DFT results

crystal & case & functional & remark & result \\
\hline
Q³ α-cristobalite SiO2(101) surface (4.9 SiOH nm⁻²) & band of the antisymmetric Si-O stretch of O bonded to two Si (one mode per cell) at the reacting site after the step O-H* + Si(nPr)(OMe)3 → O-Si(nPr)(OMe)2* + MeOH, 1.6 nm² cell & PBEsol & not checked against measurements; the product may have lower forms & infrared intensity (per cell, field normal to the surface) 160 km/mol \\
otherwise bare Si(001)-2×1 & band of the antisymmetric Si-H stretch of SiH2 bonded to Ge and Si (one mode per cell) at the reacting site before the step SiH2* → SiH* + H* (bridging neighbouring atoms of two dimers in one row (Si and Ge)), 2.4 nm² cell & rev-vdW-DF2 & not checked against measurements & infrared intensity (per cell, field normal to the surface) 39 km/mol \\
NH2/H-terminated AlN(10-10) (one NH2 on each surface Al, one H on each surface N) & band of the wag of NH2 bonded to Al (3 modes per cell) at the reacting site after the step N-H* + MoO2Cl2 → N-MoO2Cl* + HCl, 0.9 nm² cell & PBEsol & not checked against measurements; the product may have lower forms; less sure, as it couples to atoms that were held; rough, from few k-points & infrared intensity (per cell, summed over both in-plane directions) 540 km/mol \\
β-Si3N4(0001) with 6.0 NH2/nm² and 6.0 NH/nm² & band of the antisymmetric Si-H stretch of SiH3 bonded to N (one mode per cell) at the reacting site after the step N-H* + SiH3(NiPr2) → N-SiH3* + HNiPr2, 1.5 nm² cell & PBEsol & not checked against measurements; the product may have lower forms; rough, from few k-points & infrared intensity (per cell, summed over both in-plane directions) 210 km/mol \\
hydroxylated m-HfO2(-111) (per nm²: 2.3 terminal OH, 2.3 μ-OH, 2.3 H2O) & band of the O-H stretch of hydrogen-bonded OH2 bonded to Hf (3 modes per cell), 1.3 nm² cell & r2SCAN+rVV10 & not checked against measurements & infrared intensity (per cell, field normal to the surface) 13 km/mol \\
hydroxylated α-Al2O3(0001), with 15.3 bridging OH per nm² & band of the O-H stretch of OH bonded to two Al (the higher in wavenumber of 2 such; 2 modes per cell) at the reacting site before the step O-H* + O-HfCl3* → (O)2HfCl2* + HCl (earlier: HfCl4 binds at O-H and loses Cl as HCl), 1.4 nm² cell & PBEsol & not checked against measurements & infrared intensity (per cell, field normal to the surface) 27 km/mol \\
otherwise H-saturated Ge(110) surface & band of the umbrella of GeH3 bonded to Ge (one mode per cell) at the reacting site after the step GeH4(g) → GeH3* + H* (at two bonded surface atoms (bare Ge and bare Ge)), 1.4 nm² cell & PBEsol & not checked against measurements; the product may have lower forms & infrared intensity (per cell, field normal to the surface) 69 km/mol \\